r2SCAN run on RaGdCuS3 (Cmcm) finished: mean energy of the filled sulfur 3p states measured from the valence band edge = -2.69 eV